DFT results

crystal	space group	case	theory	result
FeTlF6	R-3, #148	-	HSE	volume per atom 15.3 Å³/atom
3C-silicon carbide	F-43m, #216	Si-site Ga (Ga(Si))	r2SCAN, against HSE06's band edges	acceptor energy level EA measured from the top of the valence band 0.26 eV; depth of the deepest CTL from the closest band edge 0.26 eV
MgAg2Cd2	C2/m	(201) surface	r²SCAN	electron work function 4.09 eV
GaAs (gallium arsenide)	-	interstitial Ca atom (Ca(i))	the study of a defect in DD-RSH-CAM (with r2SCAN's lattice and size correction)	DD-RSH-CAM donor ionization energy 0.12 eV; depth of the deepest CTL from the closest band edge (DD-RSH-CAM functional) 0.12 eV
Ga2Rh3Mn4(010) surface	P-1, #2	-	r²SCAN	γ_surf 1.59 J/m^2
Pd2CeGe2	I4/mmm, #139	-	r²SCAN	volume per atom 19.1 Å³/atom
Fe9Cu16Si7Se32	C2, #5	-	r²SCAN	volume per atom 21.1 Å³/atom
Mn2Fe3Al3	Immm	-	r²SCAN	highest magnetic moment on any atom 3.37 Bohr magnetons; saturation magnetic polarisation Js 0.00 T; magnitude of the spin polarization at the Fermi level 0.00 %
perovskite YGaO3	Pnma	interstitial F	the study of a defect (r2SCAN, against HSE06's band edges)	defect formation energy for a midgap Fermi level, minimized over the allowed atomic chemical potentials 3.70 eV; interstitial formation energy at mid-gap (elemental reference) 0.20 eV
ZnMg8N6	P63/mcm, #193	N-site C (C(N))	the study of a defect (r2SCAN, against HSE06's band edges)	defect formation energy for a midgap Fermi level, minimized over the allowed atomic chemical potentials 4.08 eV
BaMn2O4	P21/m	-	r²SCAN	magnetic moment 0.00 μB per atom
Al4ZrC4	P-3m1, #164	interstitial H atom (H(i))	r²SCAN	Eb of one added H atom 0.11 eV; partial atomic volume of a single added H atom 1.4 Å3; ΔM_tot of the cell on adding one H atom 0.00 Bohr magnetons
Be2BaSi2O7	Pmn21, #31	-	r2SCAN+U, at the ground state's structure	Ce(III) 5d level depth below EC (est.) 2.58 eV
Zr3GeN2	P63/mmc, #194	interstitial B atom (B(i))	r²SCAN	Eb of one added B atom -0.61 eV; partial atomic volume of a single added B atom 2.0 Å3; ΔM_tot of the cell on adding one B atom 0.00 Bohr magnetons
Cd2OSe	I-42d, #122	-	HSE	calculated direct gap Eg^dir 0.84 eV; calculated E_gap with SO coupling 0.81 eV; volumetric mass density 6.14 g/cm3; decomposition energy ΔEd (compound minus competing phases) 63 meV atom⁻¹
MnV2O5	Cmcm	-	r2SCAN+rVV10	bulk elastic modulus 176 GPa